DFT results

With HSE06, we obtain for the Se(P)–V(In) center in zinc-blende InP (remark: Se_P–v_In can rearrange into a lower defect; v_In(0) can rearrange into a lower defect; the host may rearrange around v_In(0); v_In can rearrange into a lower defect) an E_bind for neutral pair from neutral constituents (> 0 is attractive) of 1.69 eV.

Calculations on the skutterudite Ru4SrSb12 (110) surface (terminated by 2 Sb over Ru2Sb2) with r2SCAN yield a work function Φ of 4.7 eV.

With HSE06, we obtain for the Ca(Y)–V(O) center in cubic Y2O3 [Ia-3, No. 206] a total magnetic moment in charge state +1 of 0 μB, a total magnetic moment in charge state 0 of 1 μB and a total magnetic moment in charge state -1 of 0 μB.

Calculations on Cl(O) in NbCuO3 [C2/m, No. 12] (Wyckoff site 4i, x = 0.32, y = 0, z = 0.98) with r²SCAN with HSE06 band edges (remark: further charges may be stable) yield a N_unpaired (q = +1) of 0.00 and a N_unpaired (q = 0) of 1.

With r²SCAN+U, we obtain for the (011) surface of V2O3 [Iba2] (ending in VO2 over V2O2, from the bulk band edges) a VBM depth below vacuum of 4.3 eV.

With r²SCAN with HSE06 band edges, we obtain for Sc on Zr's site in monoclinic ZrO2 [P21/c] a (2+/+) CTL above the VBM of 0.71 eV, a (2+/+) CTL below the CBM of 4.50 eV, a (+/0) CTL above the VBM of 0.73 eV, a (+/0) CTL below the CBM of 4.47 eV, a (0/−) CTL above the VBM of 0.76 eV and a (0/−) CTL below the CBM of 4.44 eV.

Calculations on Al5Gd3O12 [Ia-3d, No. 230] with r2SCAN yield a calculated Eg^dir of 4.81 eV. Experiment gives Al5Gd3O12 (Ia-3d) an optical gap of 5.87 eV (garnet, UV/vis absorption).

Calculations on the (101) facet of ruthenarsenite (RuAs) (terminated by As over As and 2 Ru) with r2SCAN yield a local moment on the ruthenium atoms nearest the surface of 0.19 μB.